Simulation summary

[r2SCAN ΔSCF on r2SCAN+rVV10 geometries] bare Mo(110), surface Mo atom (bonded to H and 10 Mo, and to Al of the adsorbate; level with the adsorbate-free surface's top heavy atom) beside intact adsorbed AlHMe2, coverage 0.89 per nm² (remark: its lab check passed, but had no case like this; partly dissociated, with a bond stretched by over 18%; at best metastable, as a reacted form is lower): Mo 3d5/2 BE (vs. E_F, one-point calibration to experiment) = 227.60 eV, ΔBE(Mo 3d5/2) vs. the substrate peak = -0.30 eV, initial-state component of the Mo 3d5/2 binding energy shift with respect to the substrate line = -0.23 eV, ΔBE_final(Mo 3d5/2) vs. substrate peak = -0.07 eV